DFT results

Al1 Ba2 Se5 Y1 in P1̄, No. 2, Y-site vacancy (V_Y), growth conditions most conducive to defect formation
functional: r2SCAN+rVV10 with HSE06 band edges
ΔHf (EF = E_VBM + Eg/2): 1.67 eV

Ga2 Na8 O7 in P2₁/c, No. 14, Na interstitial (Naᵢ), growth conditions most conducive to defect formation
functional: r2SCAN with HSE06 band edges
ΔHf (EF = E_VBM + Eg/2): -0.28 eV

Ag1 As1 In2 S2 in I4̄m2, No. 119, Mg dopant on an In site (Mg_In), growth conditions most conducive to defect formation
functional: r2SCAN+rVV10 with HSE06 band edges
ΔHf (EF = E_VBM + Eg/2): 1.35 eV

2H-WS2 in P63/mmc, interstitial H, in the growth that favours it most
functional: r2SCAN+rVV10 with HSE06 band edges
ΔHf (EF = E_VBM + Eg/2): 2.36 eV

F5 Rh1 Zn1 in C2/c, No. 15, Cl dopant on a F site (Cl_F), Wyck. 4e, frac. coords 0 0.12 0.25, defect's lowest-energy growth limit
functional: r2SCAN with HSE06 band edges
ΔHf (EF = E_VBM + Eg/2): 0.58 eV

ordered Ge₀.₃₁₂₅Si₀.₆₈₇₅ in P1, No. 1, In dopant on a Ge site (In_Ge), Wyck. 1a, frac. coords. 0.49 0.43 0.69, most defect-favoring growth limit
functional: r2SCAN with HSE06 band edges
ΔHf (EF = E_VBM + Eg/2): 0.88 eV

Ag1 Mn1 O4 in P2₁/c, No. 14, Ag interstitial (Agᵢ), Δμ from equilibrium with the host's decomposition products
functional: r2SCAN with HSE06 band edges
ΔHf (EF = E_VBM + Eg/2): 0.26 eV

SrTiO3 in Imma, interstitial H, in the growth that favours it most
functional: r2SCAN with HSE06 band edges
remark: By its imaginary polar vibration the perfect crystal would distort at 0 K, and these numbers are for the undistorted form
ΔHf (EF = E_VBM + Eg/2): 0.48 eV